| Formula | System | Method | Remark | Clamped-ion permittivity ε_∞,a | High-frequency relative permittivity ε_∞ in the b direction | Electronic (ion-clamped) permittivity along c |
|---|---|---|---|---|---|---|
| perovskite SrZrO3:Ga,F (1 Ga_Zr + 1 F_O per 8 f.u.) | zero-stress geometry in P1, lowest-energy atomic arrangement found, axes chosen so that a_pc ≤ b_pc ≤ c_pc | LDA | the same calculation in PBEsol on the r2SCAN+rVV10 structure missed its lab check | 4.55 | 4.56 | 4.46 |